Simulation summary

| formula | symmetry | case | theory | remark | result |
|---|---|---|---|---|---|
| ScAg₂ | I4/mmm | (0 0 1) surface, 13.5 Å film | optB88-vdW | - | work function 4.34 eV |
| ordered Na₀.₅Li₀.₅TaO₃ | R3 | - | LDA | - | lattice parameter a 5.270 Å; unit-cell edge length c 13.62 Å; calculated density 7.417 g/cc; average nearest-neighbor distance 1.967 Å; average distance from Ta to its 6 nearest neighbors 1.973 Å |
| TaNbAsP | Pc | (010) surface, 9.6 Å film | PBE | - | work function 4.05 eV |
| InAu₂Bi | P6̄m2 | - | r2SCAN | - | density of states N(E) averaged over approximately EF ± 0.2 eV 0.325 states/eV per atom; Fermi velocity averaged over the Fermi surface 10.80 10⁵ m/s |
| Cd₃Hg₃S₂Se₄ | P3m1 | point defect V_{S} (q = 0) (next to 4 Cd), 36-atom cell, from the pure elements | MACE-MPA-0+D3(BJ) (machine-learned potential) | - | formation energy E_f 2.76 eV |
| TaN | P3̄m1 | point defect C_{N}, under -1.5% of biaxial strain in the (0001) plane, 1 in 18 | SevenNet-l3i5 (machine-learned potential) | - | ΔE_sub 1.87 eV |
| CoNiSi | Pnma | (100) surface, 9.8 Å film | SevenNet-l3i5 (machine-learned potential) | - | γ_surf 1.94 J m-2 |
| Hf₃SnS₈ | P3̄m1 | point defect V_{Hf} (q = 0) (site 2 of 2), 36-atom cell | PBE+D3(BJ) | - | average outward displacement of the defect's nearest neighbors -0.118 Å; maximum displacement of a host atom from its unrelaxed position 0.124 Å |
| BaCP₂ | R3̄m | (101̄0) surface, 4.5 Å film | PBEsol | - | calculated min. direct gap 1.266 eV |
| Mg2GeSiO6 | R3 | Ga substituting for Mg (site 2 of 2), 1 in 8 | PBEsol | - | ΔE_sub 4.74 eV |
| Sc2GaN3 | I4/mmm | - | r2SCAN | - | calculated band gap 0.81 eV |
| Ga3PAsSb | P3m1 | (11-20) surface, 6.1 Å film | PBEsol+D3 | doubtful: it includes the strain energy of another functional's geometry | γ_surf 0.84 J m-2 |
| PtNiAl₃ | P3m1 | (112̄0) surface, 8.3 Å film | PBE | - | γ_surf 1.49 J m-2 |
| Sb₂Ge₃O₉ | - | two-dimensional crystal | r2SCAN | - | electron affinity χ 1.99 eV |
| Au6Ag | C2/m | - | PBEsol | - | mean atomic volume 16.9 Å^3/atom |
| ordered Ga₀.₅Al₀.₅P₀.₅Sb₀.₅ | P3m1 | (112̄0) surface, 4.1 Å film | PBE | - | calculated band gap 1.61 eV |
| ordered Mg₀.₂₅Zn₀.₇₅O | Pm | point defect V_{O} (q = 0) (site 1 of 4), 32-atom cell, from the pure elements | PBEsol | - | formation energy E_f 3.86 eV |
| ordered In₀.₅Al₀.₅P₀.₅Sb₀.₅ | P3m1 | - | PBE | - | density of states N(E) averaged over approximately EF ± 0.2 eV 0.082 states/eV per atom |
| 2H-SiC | - | (101̄0) surface, 13.4 Å film, hydrogen-capped | HSE06@PBE | - | VBM depth below vacuum 5.50 eV |
| MgZnO2 | C2/m | neutral Mg vacancy (site 2 of 2), 32-atom cell, from the pure elements | LDA | - | formation energy E_f 8.72 eV |
| TiVO₄ | Pnc2 | - | PBEsol | - | density of states N(E) averaged over approximately EF ± 0.4 eV 0.419 states/eV per atom; spin polarization near EF 91.59 %; largest local spin magnetic moment μ_spin 0.937 μB |
| V₄Fe₄BiAs₃ | P4̄3m | - | r2SCAN | - | mean atomic volume 14.4 Å^3/atom |
| Sn₃SSe₅ | P3m1 | point defect V_{Se} (q = 0) (site 5 of 5), 36-atom cell, from the pure elements | vdW-DF-cx | doubtful: it includes the strain energy of another functional's geometry | formation energy E_f 1.25 eV |
| IrPtGeSi | P2₁/m | (0 1 0) surface, 7.2 Å film | CHGNet 0.3.0 (machine-learned potential) | - | γ_surf 0.79 J m-2 |